Computed values

When gaseous Y(OH)(OEt)2 (name: diethoxo(hydroxo)yttrium) is calculated with ωB97M-V//ωB97X-D3(BJ), the O 2p character of the vertically ionized orbital is 73 %, the H 1s character of the vertically ionized orbital is 14 %, the C 2p character of the vertically ionized orbital is 9 % and the hole-orbital RMS radius (vertical ionisation) is 1.9 angstrom.